Simulation summary

Sr5CaSnGeO2 (Amm2, #38) by SevenNet-0 (machine-learned potential) → bulk modulus K 44 GPa
SiS2-type beryllium iodide, boron-for-beryllium substitution, 10% B-doped by HSE06 (remark: doubtful) → net magnetic moment of the simulation cell (spin only) 1 μ_B
TiGeO4(0 1 0) surface (Cmmm, #65), film thickness 6.5 Å by PBE → mean nearest-neighbor separation 1.857 Å, film thickness t from the outermost nuclear positions 6.019 Å, min. internuclear distance 1.804 Å
TeSe (P2, #3), neutral selenium vacancy (next to 1 Se and 1 Te), in the selenium-rich limit, using a cell of 24 atoms by rVV10 (remark: doubtful) → formation enthalpy 1.1 eV
yttrium scandate (YScO3) (R3c, #161), neutral yttrium-on-scandium antisite defect, 30-atom host supercell by PBEsol → average outward relaxation of the first-neighbor shell around the defect 0.100 Å, max. displacement of host atoms 0.138 Å
HgZnSe2 (P3m1) by r2SCAN → computed E_g 0.2 eV
HfTaC2(1 1 0) surface (P4/mmm, #123), film thickness 6.8 Å by PBE → vacuum work function 3.2 eV
perovskite KZnF3 (Pm-3m) by PBEsol → computed maximum gap around the Fermi energy 3.649 eV, computed energy gap between occupied and unoccupied states 3.649 eV
Ti3AlC2 (P63/mmc), Zr substituting for Ti (3-fold site), 1 in 24 by PBEsol → DOS near E_F (about ±0.4 eV) 0.324 states/eV per atom
Ti3Se4 (P63/m, #176) by PBE → DOS near E_F (about ±0.4 eV) 0.625 states/eV per atom
wurtzite zinc selenide(10-10) surface, film thickness 3.4 Å by PBEsol → ionisation energy 5.7 eV [expt.: ZnSe (F-43m): ionisation energy = 6.82 eV (vacuum-cleaved surface)]
GaAl (Pm), neutral Ga vacancy (next to 9 Al and 3 Ga), 32-atom cell, Ga-rich by PBEsol → formation enthalpy 0.5 eV